First-principles data

At the PBEsol level, Mg and Hf co-doped wurtzite GaN (8.33% and 8.33% of cation sites, respectively) ((0001) film, +2% biaxial strain, Ga40Mg4Hf4N48 SQS cell, homogeneous polarization switching via the h-BN-like structure) (remark: the same calculation in r2SCAN+rVV10 missed its lab check; real films switch at far lower fields) shows an intrinsic coercive field from the maximum slope of the switching path, forward of 26.8 MV/cm and a backward intrinsic coercive field (maximum-slope estimate from the switching path) of 26.5 MV/cm.

At the LDA level, wurtzite AlN with Si on 6.25% of the cation sites and compensating vacancies on 2.08% of the cation sites ((0001) film at +1% biaxial strain, one quasi-random Al44Si3N48 cell, uniform polarization reversal through the layered hexagonal structure) (remark: the same calculation in r2SCAN+rVV10 missed its lab check; real films switch at far lower fields) shows an intrinsic coercive field from the maximum slope of the switching path, forward of 30.3 MV/cm and a backward intrinsic coercive field (maximum-slope estimate from the switching path) of 30.4 MV/cm.